formula & symmetry & functional & result \\
\hline
B3AsSe6 & R-3 & r2SCAN with independent particles and HSE06's gap & high-frequency dielectric constant ε$_{∞}$ in the independent-particle approximation 4.53; Abbe value 11.6; spread in the absorption edge across light polarizations 0.03 eV; absorption coefficient at 589 nm 0.00 per μm \\
MgZrRh2 & Fm-3m & DFT (r2SCAN) & formation energy -0.85 eV/atom \\
AgGeSc & P$\bar{6}$2m, hexagonal & DFT (r2SCAN) & total magnetic moment per atom 0.00 μ_B/atom \\
BeGeLi & P$\bar{6}$m2, hexagonal & DFT (PBEsol) & calculated density 3.67 g cm⁻³; density of states at the Fermi energy 0.21 per eV per atom \\
As$_{2}$LaLi & P4/nmm, tetragonal & DFT (r2SCAN) & frequency of the lowest Γ-point optical mode -206 cm-1; highest zone-centre vibrational wavenumber excluding the longitudinal-optical (LO) shift 405 cm-1 \\
InKO$_{2}$ & R$\bar{3}$m, rhombohedral & DFT (r2SCAN) & electron density-of-states effective mass 0.33 m_0; effective electron mass m$_{n}$* in the direction of lowest mass 0.30 m_0; electron effective mass in the heaviest direction 0.42 m_0; splitting between the lowest and next conduction bands at the conduction band minimum 3.79 eV; hole DOS mass 10.99 m_0; smallest principal effective mass of holes 1.63 m_0 \\
H$_{2}$LiPd$_{2}$ & P$\bar{3}$m1, trigonal & DFT (r2SCAN) & total magnetic moment per atom 0.00 μ_B/atom \\
H$_{4}$KPd & Cmmm, orthorhombic & r2SCAN+rVV10 & total magnetic moment per atom 0.00 μ_B/atom \\
Ni$_{2}$PbSc & Fm$\bar{3}$m, cubic & PET-OMAD, quasi-harmonic to first order (on a structure that the potential relaxed and DFT didn't) & orientationally averaged coefficient of linear thermal expansion α at 300 K from a machine-learned interatomic potential 18.3 ppm/°C; Grüneisen γ (300 K, ML potential) 2.59; a-axis CTE at 300 K (MLIP) 18.3 ppm/°C; linear thermal expansivity parallel to b at T = 300 K (machine-learned force field) 18.3 ppm/°C; thermal expansion coefficient along the c axis at 300 K from a machine-learned potential 18.3 ppm/°C \\
YZn$_{2}$ & Imma, orthorhombic & DFT (PBEsol) & electrical resistivity of a square nanowire 8 nm wide at 300 K 36.4 uOhm cm \\
As4Te3S3 & P21 & r2SCAN, of the electrons alone, at long wavelengths & optical birefringence 0.813; refractive index 3.266 \\
AlB$_{2}$Li$_{2}$ & R$\bar{3}$m, rhombohedral & DFT (r2SCAN) & Allen-Dynes logarithmic average frequency ω$_{ln}$ calculated with the r2SCAN functional 27.7 meV; clean-limit London penetration depth (r2SCAN) 35 nm; ξ$_{clean}$ (r²SCAN) 74 nm; relative spread of the superconducting gap Δ$_{k}$ across the Fermi surface in r2SCAN 219 %; electron–phonon coupling constant times mean square phonon energy in r2SCAN 1760 meV² \\